Simulation summary

- rutile GeO2 (P42/mnm, No. 136), Zn_Ge center, charge -1, spin 1/2, about D2h symmetry, nucleus: O with 2 Ge at 1.84 to 1.87 Å and 1 Zn at 1.95 Å, 1.95 Å from the atom with the most spin, mean of 4 alike: HSE smallest-magnitude principal value of the ¹⁷O hyperfine tensor -7.23 MHz, ¹⁷O A-tensor eigenvalue of intermediate magnitude -7.98 MHz, ¹⁷O principal hyperfine coupling constant (largest in magnitude) -96.1 MHz, core contribution to the ¹⁷O Fermi contact term 24.6 MHz
- HfO2 (Pca21, No. 29), Y_Hf–Ta_Hf, charge +1, spin 1/2, about C1 symmetry, nucleus: O with 2 Hf at 2.11 to 2.15 Å, 1 Y at 2.37 Å and 1 O at 2.38 Å, with the most spin: HSE (remark: the electron may be partly the host's own) smallest-magnitude principal value of the ¹⁷O hyperfine tensor 52.7 MHz, ¹⁷O A-tensor eigenvalue of intermediate magnitude 54.0 MHz, ¹⁷O principal hyperfine coupling constant (largest in magnitude) -257 MHz, core contribution to the ¹⁷O Fermi contact term 88.4 MHz
- HfZrO4 (Pc, No. 7), Ta_Hf–La_Hf, polar orthorhombic phase, Hf and Zr in alternate (001) planes, charge +1, spin 1/2, about C1 symmetry, nucleus: O with 2 Hf at 2.03 to 2.15 Å and 1 Zr at 2.16 Å, 4.55 Å from the atom with the most spin: HSE (remark: a lower, rearranged state exists) smallest-magnitude principal value of the ¹⁷O hyperfine tensor 0.31 MHz, ¹⁷O A-tensor eigenvalue of intermediate magnitude 0.40 MHz, ¹⁷O principal hyperfine coupling constant (largest in magnitude) -11.4 MHz, core contribution to the ¹⁷O Fermi contact term 3.23 MHz
- alpha-Al2O3, O_i–Y_Al, charge +2, spin 1, about C1 symmetry, nucleus: O with 1 O at 1.38 Å and 3 Al at 1.88 to 2.04 Å, 5.26 Å from the atom with the most spin: HSE smallest-magnitude principal value of the ¹⁷O hyperfine tensor 2.10 MHz, ¹⁷O A-tensor eigenvalue of intermediate magnitude 3.87 MHz, ¹⁷O principal hyperfine coupling constant (largest in magnitude) -13.5 MHz, core contribution to the ¹⁷O Fermi contact term 3.42 MHz
- alpha-quartz SiO2, Zr_Si–Zr_Si, charge +1, spin 1/2, about C1 symmetry, nucleus: O with 2 Zr at 2.10 to 2.17 Å, with the most spin: HSE smallest-magnitude principal value of the ¹⁷O hyperfine tensor 88.0 MHz, ¹⁷O A-tensor eigenvalue of intermediate magnitude 89.4 MHz, ¹⁷O principal hyperfine coupling constant (largest in magnitude) -297 MHz, core contribution to the ¹⁷O Fermi contact term 110 MHz